Computed values

compound & space group & case & theory & result \\
\hline
AgF$_{6}$Pt & P$\bar{3}$1c & oxygen substitutional on fluorine, 8.33% O & r²SCAN+SOC & DOS near E$_{F}$ (about ±0.4 eV) 0.578 states/eV per atom \\
Ca4MnCoTa2O12 & P-1 & - & DFT (LDA) & DOS near E$_{F}$ (about ±0.4 eV) 0.280 states/eV per atom; spin polarization P close to the Fermi level -49.22 %; maximum spin magnetic moment on a single atom 2.749 μ_B \\